DFT results

Calculations on Ge4HfN8Si in C2/m, monoclinic with PET-OMat-S (machine-learned potential) yield a volume of 11 Å^3/atom. With vdW-DF-cx, we obtain for Zn4SSe2Te in Pmm2 (-2% uniaxial strain along [100]) a conduction-band effective mass of 0.11 m_0. Calculations on BiIn3O6 in R3, rhombohedral with PBE yield an a-axis length of 5.715 Å, a c lattice constant of 14.99 Å, a theoretical density of 7.631 g/cc, an avg. NN distance rNN of 2.187 Å, a minimum first-shell distance around In of 2.150 Å and a longest In–neighbour distance in the first coordination sphere of 2.301 Å. Calculations on In8SSe6Te in R3m, rhombohedral (under biaxial strain of -3% in the (0001) plane) with PBE+D3(BJ) yield a harmonic average of the effective mass of holes over crystal directions of 0.241 m_0, an E_strained − E_unstrained of 13.25 meV/atom and a mean biaxial stress (tension positive) of -2.488 GPa. With r2SCAN, we obtain for α-MoSi2 an E_f of -0.5 eV per atom. When MoSi2 (I4/mmm) is measured, the formation enthalpy is -31.48 kcal/mol (298 K). With PBE, we obtain for HfO6SrTi2 in P4/mmm, tetragonal a volume of 12 Å^3/atom. Calculations on Cs2CuCrO4 in Cmc21 with r2SCAN yield a largest single-site spin moment (m_max) of 1.220 Bohr magnetons. Calculations on K2PtC2 in P-3m1 with PW91 yield a conduction-band effective mass of 0.27 m_0.